Computed values

Calculations on MgCd$_4$S$_2$Se$_3$ (space group Imm2, no. 44) ((001) biaxial strain, ε = +1.5%) with TM yield a calculated E$_g$ (direct) of 1.198 eV.
With r2SCAN+SOC, we obtain for Cs3Ag2Cl2Br3 (space group I4/mmm) (+2% uniaxial strain along [110], other dimensions held) a calculated bandgap energy of 2.6 eV.
With MACE-MPA-0 (machine-learned potential), we obtain for Sc$_4$AsP$_2$Te (space group Cmmm, no. 65) an enthalpy of formation of -1.4 eV per atom.
With GGA-PBEsol, we obtain for Ga$_2$Al$_2$PSb$_3$ (space group Pmm2, no. 25) an elastic Debye temperature θ$_D$ of 297.6 K.
Calculations on Al$_8$P$_4$As$_3$Sb (space group P3m1, no. 156) (uniaxial [11$\bar{2}$0] strain of -2.25%, laterally clamped) with DFT-LDA (remark: doubtful: the gap is so narrow that the bands may be crossed or inverted) yield a calculated bandgap energy of 0.0 eV.
With GGA-PBEsol, we obtain for Pb2SbBr (space group R-3m) an average volume per atom of 32 Å³ per atom.
With GGA-PBEsol, we obtain for Ba2InO3Br (space group P4/nmm) (-2% biaxial strain in the (001) plane) (remark: without LO-TO splitting) a maximum zone-center phonon frequency (no LO-TO splitting) of 571 cm-1.
With BEEF-vdW, we obtain for Heusler NbCo$_2$Al a net spin moment of 0.5 Bohr magnetons per atom. Measurements on it find a saturation moment per atom of 0.338 μB (L2_1).
Calculations on Al$_3$B$_2$P$_3$As$_2$ (space group R3m, no. 160) ((0001) biaxial strain, ε = +1.5%) with DFT-LDA yield an average volume per atom of 18 Å³ per atom.
Calculations on Ca2AgAu3In2 (space group P-4m2) with MACE-MPA-0 (machine-learned potential) yield a largest normal-mode wavenumber at the simulation cell's Brillouin-zone center of 181.0 cm-1 and a formation energy referenced to the Fm$\bar{3}$m phases of CaAg$_2$In and CaAu$_2$In of -4.978 meV/atom.
Calculations on TaZnAl$_2$ (space group P4/mmm, no. 123) with PET-OMAD-S (machine-learned potential) yield a stiffness matrix element C44 of 71.84 GPa, a Poisson's ratio from the Hill-averaged bulk and shear moduli of 0.284, a v$_L$ (polycrystal) of 4.964 km/s, a polycrystalline shear wave velocity of 2.727 km/s and an elastic Debye temperature θ$_D$ of 365.8 K.
Calculations on CdSiF$_6$ (space group Fm$\bar{3}$m, no. 225) with HSE yield an effective mass of electrons of 0.56 m_0.
With HSE, we obtain for MgFePt$_2$ (space group P4/mmm, no. 123) ((001) biaxial strain, ε = -0.5%) a minimum optical phonon frequency ω$_{min}$ at the Γ point (imaginary modes negative) of 76.81 cm-1.
Calculations on La$_2$Pt (space group I4/mcm, no. 140) with HSEsol yield an average volume per atom of 29 Å³ per atom.
Calculations on Hg3As2I2 (space group C2/m) (at 2 GPa) with MACE-MPA-0+D3(BJ) (machine-learned potential) (remark: without LO-TO splitting) yield a maximum zone-center phonon frequency (no LO-TO splitting) of 210 cm-1.
With LDA (VWN), we obtain for Sc$_2$Co$_3$Ga (space group R$\bar{3}$m, no. 166) (under uniaxial strain of +1% in the [1$\bar{1}$00] direction) an electronic density of states near the Fermi level (within about 0.2 eV) of 1.162 states/eV per atom.